Calculated properties

When Tl3DyY2Se6 (C2/m) is calculated with r2SCAN+rVV10, the VB1–VB2 splitting is 1.02 eV.
When TmOCl (R-3m) is calculated with r2SCAN+rVV10, the VB1–VB2 splitting is 0.28 eV.